Sr₂In₂Se₅ in Ima2, #46 was studied in PBEsol, where its calculated E_g equals 0.30 eV. Within PBEsol, ordered Cd₀.₂Hg₀.₆Mg₀.₂Te in R3m, #160 (at 1.5 GPa) is found to have a calculated E_g of 0.00 eV. NaAg2PS4 in I-42m was studied in HSE06@PBE, where its calculated E_g equals 2.74 eV. Within HSE06+D3, chloranil (C₆Cl₄O₂) (+3% biaxial strain in the (001) plane) is found to have a calculated E_g of 2.63 eV.